{"compound": "Cd3Hg3Se2S4", "space_group": "Cm", "method": "DFT (PBEsol)", "elastic-constant Debye temperature TD [K]": 174.6}
{"compound": "GaAlB2As4", "space_group": "Amm2", "method": "PET-OMAD-S (machine-learned potential)", "elastic-constant Debye temperature TD [K]": 424.4}
{"compound": "NbIrCo2", "space_group": "P4/mmm", "method": "DFT (PBEsol)", "elastic-constant Debye temperature TD [K]": 497.0}
{"compound": "Ta5Ru", "space_group": "C2/m", "method": "DFT (PBEsol)", "elastic-constant Debye temperature TD [K]": 307.5}
{"compound": "La2PtAu", "space_group": "R-3m", "method": "HSE06 hybrid DFT", "elastic-constant Debye temperature TD [K]": 162.5}
{"compound": "Ti2HfMoC4", "space_group": "P2/m", "method": "DFT (PBEsol)", "elastic-constant Debye temperature TD [K]": 746.5}
{"compound": "RuPt3Cu2Al6", "space_group": "I4mm", "method": "PET-MAD-S 1.6 (machine-learned potential)", "elastic-constant Debye temperature TD [K]": 339.0}
{"compound": "RbAlSe2", "space_group": "R-3m", "method": "BEEF-vdW", "elastic-constant Debye temperature TD [K]": 255.7}